Calculated properties

## OH-terminated amorphous HfO2 (6.7 OH nm⁻²), reaction O-H* + HfCp(NMe2)3 → O-Hf(C5H5)(NMe2)2* + HNMe2 (HfCp(NMe2)3 = (cyclopentadienyl)tris(dimethylamido)hafnium) at a full inhibitor layer of butylphosphonic acid (bound by BuPO3H2 + OH* → PC4H10O3* + H2O; 3.3 per nm²), less one molecule per cell,, 1.19 nm² cell, gas at 10 Pa
transition-state theory on optB88-vdW//r2SCAN+rVV10 results
remark: not checked against measurements; from a constrained structure, not a true saddle; one patch of a glass that a learned potential made; with estimated vibrations
Arrhenius activation energy of the reaction from the adsorbed state at 250 °C: 0.20 eV
log10 of the first-order rate constant for reaction of the adsorbed species, in s⁻¹, at 250 °C: 6.2
log10 of the rate constant of the reverse reaction in s⁻¹ at 250 °C: 12.4
log10 of the probability of reaction per gas-surface collision at 250 °C: -0.2

## dried amorphous SiO2, with strained, exposed Si and 1.4 free OH per nm², reaction O-H* + Ru(tmm)(CO)3 → O-Ru(CO)3(tmm·H)* (Ru(tmm)(CO)3 = tricarbonyl(trimethylenemethane)ruthenium), 1.45 nm² cell, gas at 10 Pa
transition-state theory on HSE06-D3(BJ)//r2SCAN+rVV10 results
remark: r2SCAN+rVV10 missed its lab check on sticking probabilities; a lower path may exist; one patch of a glass that a learned potential made; the saddle covers only part of the step; the saddle may be that of another motion; the slab has a lower form
Arrhenius activation energy of the reaction from the adsorbed state at 250 °C: 0.91 eV
log10 of the first-order rate constant for reaction of the adsorbed species, in s⁻¹, at 250 °C: 3.9
log10 of the rate constant of the reverse reaction in s⁻¹ at 250 °C: 3.4
log₁₀ of the forward reaction rate per surface site (s⁻¹) at 250 °C, back reaction ignored: -3.3

## clean Mo(110), reaction C6H13* + H2 → C6H14 + H* at a full inhibitor layer of hexanethiol (bound by HexSH → C6H13* + S* + ½ H2; 2.6 per nm²), 1.54 nm² cell, gas at 10 Pa
transition-state theory on rev-vdW-DF2//r2SCAN+rVV10 results
remark: r2SCAN+rVV10 missed its lab check on layers' densities and losses
Arrhenius activation energy of the reaction from the adsorbed state at 250 °C: 0.21 eV
log10 of the first-order rate constant for reaction of the adsorbed species, in s⁻¹, at 250 °C: 8.1
log10 of the rate constant of the reverse reaction in s⁻¹ at 250 °C: 4.3
Arrhenius activation energy of the gaseous product's desorption step, 250 °C: 0.52 eV
log10(k_des/s⁻¹) of the gaseous product at 250 °C: 11.2
log10 of the probability of reaction per gas-surface collision at 250 °C: -4.3

## amorphous Al2O3 with 7.2 OH per nm², carrying the product of MoCl5 → MoCl4* + Cl* (with one of the surface's O pulled off it and onto the Mo in the product's settled form, so that the unit has no bond to the surface), reaction MoOCl4* + H2 → MoHOCl3* + HCl, 1.11 nm² cell, gas at 10 Pa
transition-state theory on optB88-vdW//r2SCAN+rVV10 results
remark: not checked against measurements; one patch of a glass that a learned potential made; the precursor's own reaction is doubtful; the slab has a lower form
Arrhenius activation energy of the reaction from the adsorbed state at 250 °C: 1.01 eV
log10 of the first-order rate constant for reaction of the adsorbed species, in s⁻¹, at 250 °C: -0.1
log10 of the rate constant of the reverse reaction in s⁻¹ at 250 °C: 11.1
Arrhenius activation energy of the gaseous product's desorption step, 250 °C: 0.51 eV
log10(k_des/s⁻¹) of the gaseous product at 250 °C: 10.4
log10 of the probability of reaction per gas-surface collision at 250 °C: -12.9